Zn4Ru(1 1 0) (I4/m, No. 87), slab thickness = 4.4 Å by HSE06 -> mean density of states in a window of roughly ±0.2 eV centred on E_F 0.358 states/eV per atom
Pd3In (Pm-3m) by BEEF-vdW -> mean density of states in a window of roughly ±0.4 eV centred on E_F 0.739 states/eV per atom
gamma-manganese dioxide(0 0 1) (C2/m, No. 12), slab thickness = 19.6 Å by r2SCAN (remark: not the ground state) -> total magnetic moment per atom 1.0 μB/atom
NiFeSe4 (C2/m, No. 12), Co dopant on a Ni site, 1/6 substitution by BEEF-vdW (remark: doubtful: it includes the strain energy of another functional's geometry) -> substitutional energy -0.1 eV
germanium disulfide (GeS2) (Pc, No. 7), Mo dopant on a Ge site (site 5 of 6), 1/12 substitution by r2SCAN -> calculated maximum gap around the Fermi energy 0.891 eV, calculated E_LUMO − E_HOMO 0.667 eV; vs experiment: undoped GeS2 (phase not stated): band gap = 3.4 eV
Pu2Pd2In (P4/mbm), (100) surface, 7.4 Å film by r2SCAN (remark: not the ground state; doubtful: it includes the strain energy of another functional's geometry) -> specific surface energy 1.2 J/m^2
AgZrSc4(1 0 1) (P4/mmm, No. 123), slab thickness = 9.3 Å by SG4 -> mean density of states in a window of roughly ±0.2 eV centred on E_F 1.516 states/eV per atom
platinum digermanide (PtGe2) (Fm-3m, No. 225), (1 1 0)-oriented surface, slab thickness = 10.6 Å by TM -> workfunction 4.7 eV
strontium metasilicate (SrSiO3) (Pna21, No. 33), Ge dopant on a Si site, 1/8 substitution by HSE06 -> substitutional energy 3.8 eV
Na2TlAs (P21/m), (010) surface, 11.3 Å film by optPBE-vdW -> conduction band minimum below the vacuum level 3.1 eV
Sn5SSe4 (I4/mmm) by CHGNet 0.3.0 (machine-learned potential) -> mean atomic volume 27 Å³ per atom
Sn4InCu2Au(11-20) (P-3m1, No. 164), slab thickness = 10.8 Å by HSE03 (remark: doubtful: it includes the strain energy of another functional's geometry) -> specific surface energy 0.6 J/m^2
NiRhMg4 (I422, No. 97), neutral Ni-on-Mg antisite, 24-atom supercell, referenced to the pure elements by HSE06 (remark: doubtful: it includes the strain energy of another functional's geometry) -> defect formation enthalpy ΔH_f 1.4 eV
Rh2IrTa3(1 0 1) (P4/mmm, No. 123), slab thickness = 5.5 Å by r2SCAN -> ⟨d_NN⟩ 2.634 Å, film thickness (nucleus to nucleus) 4.498 Å, shortest nearest-neighbor distance 2.621 Å
Cd6SSeTe4 (P3m1, No. 156), neutral Te-site vacancy (site 1 of 4), 36-atom supercell, referenced to the pure elements by r2SCAN+D3(BJ)-ATM (remark: doubtful: it includes the strain energy of another functional's geometry) -> defect formation enthalpy ΔH_f 2.9 eV
B2 PdCu (Pm-3m), Mg substituting for Cu, 1 in 16 by r2SCAN -> a 2.988 Å, avg. dopant–NN distance (8 neighbors) 2.618 Å, volume change per atom 0.836 %
SnAuYCa (F-43m, No. 216) by r2SCAN+SOC -> formation energy -0.8 eV per atom
BiSb2Te3 (P-3m1, No. 164), S dopant on a Te site (next to 3 Sb), 1/24 substitution by r2SCAN+D3(BJ) -> calculated E_LUMO − E_HOMO 0.075 eV
ordered Cd0.8Hg0.2Se0.4Te0.6 (Cm, No. 8), Bi dopant on a Te site (site 2 of 3), 1/9 substitution by HSE06 (remark: doubtful: it includes the strain energy of another functional's geometry) -> substitutional energy 1.6 eV
Ca2Ni3CuSi2 (P3m1), neutral Si-on-Cu antisite, 32-atom cell by HSE06 -> mean density of states in a window of roughly ±0.4 eV centred on E_F 0.344 states/eV per atom
Al3RhCa2(10-10) (P63/mmc, No. 194), slab thickness = 4.8 Å by HSE12s (remark: doubtful) -> mean density of states in a window of roughly ±0.2 eV centred on E_F 0.783 states/eV per atom
AlRuSr2O6 (Fm-3m, No. 225), Na dopant on a Sr site, 1/8 substitution by PBEsol (remark: not the ground state; doubtful) -> substitutional energy 3.6 eV
ordered Cd0.5Zn0.5Se0.75Te0.25 (Cm, No. 8), Br dopant on a Se site (site 1 of 6), 1/12 substitution by LDA (remark: doubtful: it includes the strain energy of another functional's geometry) -> substitutional energy 0.7 eV
TaAlC2 (P3m1, No. 156), Ge dopant on an Al site, 1/9 substitution by HSE06 -> mean density of states in a window of roughly ±0.4 eV centred on E_F 0.119 states/eV per atom
ordered PbSe0.625Te0.375 (P2/m, No. 10), Al dopant on a Pb site (site 3 of 4), 1/16 substitution by r2SCAN -> calculated E_LUMO − E_HOMO 0.000 eV
LaK2RbBr6 (R3, No. 146) by BLYP -> calculated maximum gap around the Fermi energy 3.947 eV, calculated E_LUMO − E_HOMO 3.947 eV
Ni6HfSb (P4/mmm, No. 123), Zr dopant on a Hf site, 1/4 substitution by r2SCAN -> mean density of states in a window of roughly ±0.4 eV centred on E_F 0.533 states/eV per atom
Al2Ca6O (C2/m, No. 12), S dopant on an O site, 1/4 substitution by PBEsol -> mean density of states in a window of roughly ±0.4 eV centred on E_F 0.746 states/eV per atom
Cu2O (Pn-3m), (311) surface, 7.6 Å film by r2SCAN+D4 (remark: doubtful: it includes the strain energy of another functional's geometry) -> specific surface energy 1.5 J/m^2
Ga4SiO8(0 0 1) (C2/m, No. 12), slab thickness = 22.6 Å by r2SCAN -> specific surface energy 1.6 J/m^2
NiTi2 (I4/mcm, No. 140) by LDA -> mean density of states in a window of roughly ±0.2 eV centred on E_F 1.551 states/eV per atom
potassium tritelluride (K2Te3) (Pnma, No. 62) by LDA -> calculated maximum gap around the Fermi energy 0.489 eV, calculated E_LUMO − E_HOMO 0.489 eV